Simulation summary

the CuKH2 (110) surface in No. 12 (8.3-Å-thick slab) was studied in PBEsol+D3(BJ), where its electron affinity (EA) equals 1.71 eV. Ru substituting for Cu in 3R β-CuCNS in R3m (1 in 8) was studied in HSEsol, where its calculated width of the largest electronic gap close to EF equals 1.879 eV, its calculated HOMO-LUMO gap equals 1.879 eV, its net spin magnetisation per cell equals 3 μ_B and its largest on-site spin moment equals 1.746 μ_B. In experiments on CuCNS (β, R3m), the optical gap is 3.6 eV (p-type, absorption edge at 345 nm, diffuse reflectance). The point defect Ag_Hg (site 3 of 5) in ZnHg5Te6 in No. 156 (substituted fraction x = 1/15) was studied in r²SCAN, where its calculated HOMO-LUMO gap equals 0.000 eV. the YB2C (010) surface in No. 55 (13.6-Å-thick slab) was studied in HSE06, where its D(E) averaged from about 0.2 eV below to about 0.2 eV above EF equals 0.162 states/eV per atom. the AgRh2Sc3 (110) surface in No. 123 (4.5-Å-thick slab) was studied in BEEF-vdW (remark: doubtful), where its D(E) averaged from about 0.2 eV below to about 0.2 eV above EF equals 0.785 states/eV per atom. Within PET-OMat-S (machine-learned potential), Rh4BaSO7 in No. 8 (two solute atoms near each other) (remark: doubtful: the cells may differ in a second way, such as a distortion that only some of them made, so their differences needn't come from the stated change) is found to have a pair association energy (negative favors association) of -0.145 eV. Y2IrGe in P21/m was studied in PBEsol, where its mean atomic volume equals 21.7 A^3/atom. Ga2ZnSSe3 in No. 1 was studied in LDA, where its calculated width of the largest electronic gap close to EF equals 1.491 eV and its calculated HOMO-LUMO gap equals 1.491 eV. Within HSE12s, the Al2CuNi3Hf2 (11-20) surface in No. 156 (8.2-Å-thick slab) is found to have an electron work function of 4.26 eV. Within r²SCAN, the NaCl-type NpTe (110) surface (6.5-Å-thick slab) is found to have a D(E) averaged from about 0.2 eV below to about 0.2 eV above EF of 0.788 states/eV per atom, a spin polarization around the Fermi energy of 60.53 % and a largest on-site spin moment of 4.403 μ_B. the Ni7Pt3 (110) surface in No. 25 (4.2-Å-thick slab) was studied in r²SCAN, where its electron work function equals 5.14 eV. Within PBEsol, a (010)-oriented film of Ag2FeLa5 (with a thickness of about 12 Å, orientation given in the ordered crystal's own axes) is found to have a length of lattice vector a of 4.090 Å, a lattice constant b of 9.054 Å, a mean nearest-neighbor separation of 2.785 Å and a vertical height h between the lowest and highest atoms of 10.64 Å. BiPdGd in No. 216 was studied in MACE-MPA-0 (machine-learned potential), where its mean atomic volume equals 25.9 A^3/atom. the Pt4La3Ge2 (001) surface in No. 12 (16.5-Å-thick slab) was studied in BLYP, where its electron work function equals 2.99 eV. The point defect O_i× in Ga2AgSe4 in No. 111 (28-atom cell, μi = μi(pure element)) was studied in r²SCAN, where its formation enthalpy equals -0.82 eV. Cd2RbCsSb2 in No. 12 was studied in PBEsol, where its mean atomic volume equals 37.8 A^3/atom. Within HSE06, the MnScGe (001) surface in No. 139 (6.7-Å-thick slab) is found to have a calculated E_gap of 0.00 eV. Within LDA, BiSn3Cu4 in No. 25 (remark: doubtful: it includes the strain energy of another functional's geometry) is found to have a ΔHf of 0.00 eV per atom. Within PBEsol0, a neutral Al-on-As antisite in InAl4AsSb4 in R3m (70-atom cell) is found to have a largest on-site spin moment of 0.122 μ_B. Within r²SCAN+D3(BJ), the point defect Te_S× (site 2 of 2) in Hf3S2SeTe3 in No. 8 (periodic cell with 27 atoms) is found to have an avg. 1NN radial relaxation around the defect (+ outward, − inward) of 0.063 Å and a maximum host-atom displacement of 0.076 Å. Within TM, Al2PdPtLa in No. 129 is found to have a D(E) averaged from about 0.4 eV below to about 0.4 eV above EF of 0.705 states/eV per atom. In4Sb2Te9 in No. 12 was studied in mBEEF, where its D(E) averaged from about 0.4 eV below to about 0.4 eV above EF equals 0.250 states/eV per atom. Within r²SCAN+SOC, the (100) surface of MgPt2Si2 in C2/m (9.9 Å film) is found to have a D(E) averaged from about 0.2 eV below to about 0.2 eV above EF of 0.264 states/eV per atom. the GaInPSb (11-20) surface in No. 156 (8.4-Å-thick slab) was studied in PBEsol+D3(BJ), where its ionization potential (IP) equals 4.89 eV.